Simulation summary

[OFR2] Ti2Zn3Al3 (space group Pmmm), neutral Al vacancy (site 2 of 3), 32-atom cell (remark: doubtful: the average over energy may be far from the value at the Fermi level itself, and can even change the other way): density of states within about 0.4 eV of the Fermi level = 0.443 states/eV per atom
[rSCAN] SnSi6C4Ge3 (space group Cm): density of states within about 0.4 eV of the Fermi level = 0.132 states/eV per atom
[vdW-DF-C09] Fe14ZnGe (space group Cmmm), neutral iron-site vacancy (V(Fe)) (site 6 of 6), 32-atom cell: density of states within about 0.4 eV of the Fermi level = 0.934 states/eV per atom, spin polarisation near the Fermi level = -17.53 %, net spin moment of the cell = 63.09 μB, largest spin moment on one atom = 2.554 μB
[BEEF-vdW] MgZr3N4 (space group I4/mmm), arsenic replacing nitrogen (As(N)) (next to 2 Mg and 4 Zr), 1 in 20: density of states within about 0.4 eV of the Fermi level = 0.225 states/eV per atom
[vdW-DF-cx] Sr2Pd3P3 (space group Immm), yttrium replacing strontium (Y(Sr)) (next to 6 P and 8 Pd), 1 in 8: density of states within about 0.4 eV of the Fermi level = 0.332 states/eV per atom
[HSE06] V2NbMoTe8 (space group Pmm2), neutral H interstitial, 24-atom cell: density of states within about 0.4 eV of the Fermi level = 0.208 states/eV per atom, spin polarisation near the Fermi level = 58.35 %, net spin moment of the cell = 3.057 μB, largest spin moment on one atom = 1.659 μB
[HSE06] BaLaRu2Ge2 (space group P4mm), neutral Ge vacancy (site 2 of 2), 24-atom cell: density of states within about 0.4 eV of the Fermi level = 0.519 states/eV per atom
[rev-vdW-DF2] RhPt5 (space group P4/mmm), copper replacing platinum (Cu(Pt)) (site 3 of 3), 1 in 45: density of states within about 0.4 eV of the Fermi level = 1.473 states/eV per atom
[mTASK] VCr5 (space group Cmmm), neutral chromium-site vacancy (v(Cr)) (next to 8 Cr), 24-atom cell: density of states within about 0.4 eV of the Fermi level = 0.650 states/eV per atom
[r2SCAN] CaCu6O8 (space group Fm-3m), neutral oxygen-site vacancy (V(O)), 30-atom cell: density of states within about 0.4 eV of the Fermi level = 0.453 states/eV per atom
[HSE06] B2 rhodium aluminide (space group Pm-3m), Bi replacing Al, 1 in 16: density of states within about 0.4 eV of the Fermi level = 0.359 states/eV per atom
[HSE06] HfZr3Bi4 (space group Pmmn), arsenic replacing bismuth (As(Bi)) (site 1 of 3), 1 in 16: density of states within about 0.4 eV of the Fermi level = 0.464 states/eV per atom
[HISS] Zr3Pd2In (space group P4/mmm) (remark: doubtful: it relaxed to a cell whose proportions differ from the given one's by over 8%): density of states within about 0.4 eV of the Fermi level = 0.627 states/eV per atom
[r2SCAN] Zr3Se2 (space group I4/mmm), carbon replacing selenium (C(Se)), 6.25% C: density of states within about 0.4 eV of the Fermi level = 0.480 states/eV per atom
[r²SCAN+SOC] Ti5Nb3CN7 (space group Cm), W substituting for Nb (site 2 of 2), 1 in 6: density of states within about 0.4 eV of the Fermi level = 0.389 states/eV per atom
[LDA] MnPd14Cu (space group P4/mmm), neutral palladium-site vacancy (V(Pd)) (site 3 of 5), 32-atom cell: density of states within about 0.4 eV of the Fermi level = 1.437 states/eV per atom, spin polarisation near the Fermi level = 7.06 %, net spin moment of the cell = 9.768 μB, largest spin moment on one atom = 3.787 μB
[LDA] Ti4VC2N3 (space group R3m), arsenic replacing nitrogen (As(N)) (site 3 of 3), 1 in 12: density of states within about 0.4 eV of the Fermi level = 0.379 states/eV per atom
[HISS] Sc6AgTe2 (space group P-62m): density of states within about 0.4 eV of the Fermi level = 0.664 states/eV per atom
[r2SCAN] CdI2-type PdTe2, beryllium replacing palladium (Be(Pd)), 1 in 9: density of states within about 0.4 eV of the Fermi level = 0.438 states/eV per atom
[LDA] Au5Ag4In2 (space group Pbam): density of states within about 0.4 eV of the Fermi level = 0.286 states/eV per atom
[MGGAC] CeS2 (space group P4/nmm), I substituting for S (8-fold site), 1 in 16: density of states within about 0.4 eV of the Fermi level = 0.462 states/eV per atom, spin polarisation near the Fermi level = 47.73 %, largest spin moment on one atom = 0.849 μB
[LDA] 1T-ZrTe2 (space group P-3m1), gallium replacing zirconium (Ga(Zr)), 11.1% Ga: density of states within about 0.4 eV of the Fermi level = 0.372 states/eV per atom
[HSE12s] 4H(b)-TaSe2, germanium replacing selenium (Ge(Se)) (site 1 of 2), 1 in 24: density of states within about 0.4 eV of the Fermi level = 0.449 states/eV per atom
[LDA] K2VBr6 (space group Fm-3m): density of states within about 0.4 eV of the Fermi level = 0.449 states/eV per atom, spin polarisation near the Fermi level = 93.64 %, largest spin moment on one atom = 1.029 μB
[r²SCAN+SOC] Ti2MoRh9 (space group P4/mmm), neutral Ti vacancy, 48-atom cell: density of states within about 0.4 eV of the Fermi level = 0.786 states/eV per atom
[MS-PBEl] BaLaTe2 (space group P4/mmm), S substituting for Te (next to 4 Ba and 2 La), 1 in 16: density of states within about 0.4 eV of the Fermi level = 0.487 states/eV per atom
[r2SCAN] MgLaGa2Al (space group I-4m2), neutral magnesium-site vacancy (V(Mg)), 25-atom cell: density of states within about 0.4 eV of the Fermi level = 0.376 states/eV per atom
[HSE06] BaYIn2 (space group P4/mmm), lanthanum replacing barium (La(Ba)), 1 in 8: density of states within about 0.4 eV of the Fermi level = 0.536 states/eV per atom
[BEEF-vdW] Ti2Pt2NiCuAl2 (space group P-4m2), Zn substituting for Cu, 1 in 4: density of states within about 0.4 eV of the Fermi level = 0.599 states/eV per atom
[WC] Pt2AgCuAl4 (space group Pmm2): density of states within about 0.4 eV of the Fermi level = 0.267 states/eV per atom
[BLYP] HfNiCuIn (space group F-43m), scandium replacing hafnium (Sc(Hf)), 1 in 8 (remark: doubtful: the average over energy may be far from the value at the Fermi level itself, and can even change the other way): density of states within about 0.4 eV of the Fermi level = 0.476 states/eV per atom
[r²SCAN+rVV10] Pd5In (space group R32), zinc replacing palladium (Zn(Pd)) (next to 2 In and 10 Pd), 1 in 20 (remark: doubtful): density of states within about 0.4 eV of the Fermi level = 0.617 states/eV per atom